DFT results

* bilayer-stepped 4H-SiC(0001), otherwise H-saturated, reaction SiH4(g) → SiH3* + H* (dissociative adsorption) at two neighbouring atoms of a step's edge (bare C and bare C), 2.62 nm² simulation cell: r2SCAN+rVV10 length of the new Si-C bond in the product 1.91 Å, length of the new H-C bond in the product 1.10 Å